transition-state theory on optB88-vdW//r2SCAN+rVV10 run on bare TiN(100) slab, reaction Si2Cl6 → SiCl3* + SiCl3*, surface cell area 1.16 nm², p = 10 Pa (remark: r2SCAN+rVV10 missed its lab check on sticking probabilities; the adsorbed molecule has a nearly broken bond; with estimated vibrations) finished: Arrhenius activation energy of the reaction from the adsorbed state at 250 °C = 0.58 eV, log10 of the rate constant from the adsorbed state in s⁻¹ at 250 °C = 7.2, log10 of the gross forward rate per site in s⁻¹ at 250 °C, not corrected for the reverse reaction = 4.1
scalar-relativistic PBE0 run on isolated Ta⁰–Os⁰ atom pair, ΔE = E_pair − ΣE_atom, lowest electronic state identified (remark: not checked against measurements; lacks spin-orbit coupling, which matters here) finished: potential energy of interaction with the atoms 1.1 Å apart = 159.0 eV, potential energy of interaction with the atoms 1.2 Å apart = 93.51 eV, potential energy of interaction with the atoms 1.3 Å apart = 53.53 eV, potential energy of interaction with the atoms 1.4 Å apart = 29.02 eV, potential energy of interaction with the atoms 1.5 Å apart = 14.08 eV, potential energy of interaction with the atoms 1.6 Å apart = 5.102 eV
r²SCAN run on amorphous InGaZnO4, O atom (bonded to 2 Ga and 1 Zn; 3.39 Å from the defect) at an O vacancy (charge +2; the missing O was bonded to 1 In and 2 Zn; nearest metals In at 2.2 Å, Zn at 2.4 Å, Zn at 2.5 Å, Ga at 2.7 Å and Ga at 2.8 Å) (remark: such values missed their lab check; a learned potential made the glass) finished: oxygen-17 quadrupolar coupling C_Q = 6.14 MHz, η (EFG) = 0.44
transition-state theory on HSE06-D3(BJ)//r2SCAN+rVV10 run on amorphous SiO2 with 4.1 OH per nm², reaction O-[C4H12NSi]* + CoCp2 → O-Co(C5H5)* + [C4H12NSi]C5H5 (CoCp2 = bis(cyclopentadienyl)cobalt) at a full inhibitor layer of bis(dimethylamino)dimethylsilane (bound by SiMe2(NMe2)2 + H* → SiC4H12N* + C2H7N; 2.1 per nm²), 1.45 nm² cell, gas at 10 Pa (remark: not checked against measurements; from a constrained structure, not a true saddle; its electronic state is in doubt; one patch of a glass that a learned potential made; the slab has a lower form; with estimated vibrations) finished: log10 of the rate constant from the adsorbed state in s⁻¹ at 250 °C = -26.8